Ti3Ir in Fm-3m
functional: DFT (PBEsol)
N(E) within ~0.2 eV of EF: 1.481 states/eV per atom
average vF: 3.209 10⁵ m/s
G_VRH: 67.08 GPa
isotropic Young's modulus in the Voigt–Reuss–Hill (VRH) scheme: 179.4 GPa
single-crystal elastic constant C11: 265.9 GPa
single-crystal elastic constant C12: 142.4 GPa

orthorhombic CaGa2Al in Pnma, (001) face, 11.2-Å-thick slab
functional: HISS
calculated bandgap energy: 0.00 eV

orthorhombic Na3Sr2CaSb2Bi in Amm2
functional: DFT (PBEsol)
aggregate shear-wave velocity VS: 2.248 km s⁻¹
Debye temperature derived from elastic moduli: 236.8 K

triclinic Sr4Zr4O11 in P1
functional: HSE06 hybrid DFT
cell length a: 5.801 Å
unit-cell parameter b: 5.821 Å
lattice constant c: 8.199 Å

orthorhombic KThCuS3 in Cmcm, neutral V_S (5-fold site), 36-atom supercell, referenced to the pure elements
functional: r²SCAN+D4
remark: doubtful: it includes the strain energy of another functional's geometry
ΔEf: 4.55 eV

orthorhombic Y2Te3 (diyttrium tritelluride) in Fddd, (010) face, 12.1-Å-thick slab
functional: r2SCAN meta-GGA
calculated bandgap energy: 1.18 eV

Cd2HgZnS4 in P-4m2, N substituting for S (next to 2 Cd and 2 Hg), 1 in 16
functional: HSE06 hybrid DFT
calculated largest gap near EF: 1.493 eV
calculated energy separation between the highest filled and lowest empty states: 0.000 eV

monoclinic Ag2Cr3TaS8 in P2/m, neutral H_i, 28-atom simulation cell
functional: HSE06 hybrid DFT
remark: not the ground state
calculated largest gap near EF: 1.091 eV
calculated energy separation between the highest filled and lowest empty states: 1.091 eV
total spin moment ms of the cell: 19 μ_B
max. atomic spin moment ms: 3.063 μ_B

monoclinic CoTi2S4 in C2/m, (100) face, 16.4-Å-thick slab
functional: MACE-MPA-0 (machine-learned potential)
E_surf: 1.99 J/m2

hexagonal Mg3La3Ir2Au in P-62m
functional: vdW-DF-cx
calculated bandgap energy: 0.00 eV

L12 TiAl3 in Pm-3m, (111) surface, 6.8 Å film
functional: r2SCAN meta-GGA
nearest-neighbor distance averaged over all atoms: 2.740 Å
slab thickness d between the centres of the outermost atoms: 4.910 Å
minimum atomic pair distance r_min: 2.659 Å

orthorhombic Fr5Br4I in Immm
functional: HSE06 hybrid DFT
mean atomic volume: 54.8 Å³/atom

rhombohedral MgCo4Ga3 in R-3m
functional: r2SCAN meta-GGA
enthalpy of formation: -0.13 eV per atom

ZnPS3, neutral V_P in a sheet, 30-atom simulation cell
functional: HISS
remark: doubtful
calculated largest gap near EF: 1.585 eV

In4TeSe2S in Pm
functional: HLE17
directionally averaged hole effective mass (harmonic mean): 0.310 m_0

orthorhombic HfTa2Zr3GaBi2 in Amm2
functional: r2SCAN meta-GGA
remark: doubtful: the reference from which the result counts may be unsound
ΔE_mix vs. P-62m Hf3Zr3GaBi2 and P-62m Ta3Zr3GaBi2: -4.610 meV per atom

trigonal GaAlSeS in P-3m1
functional: MACE-MPA-0+D3(BJ) (machine-learned potential)
remark: without LO-TO splitting
highest phonon wavenumber at q = 0 (without LO–TO splitting): 406 cm^-1

Zr6GaBi2 in P-62m
functional: DFT-LDA
remark: doubtful: it includes the strain energy of another functional's geometry
enthalpy of formation: -0.50 eV per atom

rhombohedral AuSnBi in R3
functional: r2SCAN meta-GGA
calculated bandgap energy: 0.00 eV

tetragonal Sc3RhAu2 in P4/mmm, neutral Au_Rh, 24-atom simulation cell
functional: r²SCAN+rVV10
N(E) within ~0.4 eV of EF: 0.638 states/eV per atom

cubic VW3 in Fm-3m, (110) face, 6.6-Å-thick slab
functional: HSE06 hybrid DFT
workfunction: 4.97 eV

RuAg2Zn5 in Fmmm, neutral Ru vacancy, 32-atom cell
functional: DFT-LDA
N(E) within ~0.4 eV of EF: 0.345 states/eV per atom

orthorhombic HfFeB4 in Cmmm
functional: r2SCAN meta-GGA
cell length a: 7.069 Å
unit-cell parameter b: 9.021 Å
lattice constant c: 3.219 Å

D019 Ti3Sn in P63/mmc, (10-10) face, 15.2-Å-thick slab
functional: HSEsol
remark: doubtful: it includes the strain energy of another functional's geometry
E_surf: 1.88 J/m2